Calculated properties

According to derived from HSE06 and from r2SCAN's bands fitted to HSE06's (with spin-orbit coupling), BiBr6Cs2Na (I4/m) (temperature: 300, bands: hse06, carriers: holes, doping: 19) has a computed band gap including spin-orbit coupling of 3.13 eV.